Computed values

r²SCAN ΔSCF on r²SCAN+rVV10 geometries predicts that a Mo atom (in F5Mo; bonded to 5 F, and to O of the surface) of reacted MoF6 (split into F5MoO (with O from the slab, on La) and F (on La)) on clean (0001) surface of hexagonal La2O3 (coverage 0.83 per nm²) (remark: not checked against measurements; other products may be lower; less sure for a transition metal in a compound) has a Mo 3d5/2 CLS in the initial-state approximation, relative to Mo bonded to 6 F in an isolated MoF6 molecule of -2.10 eV.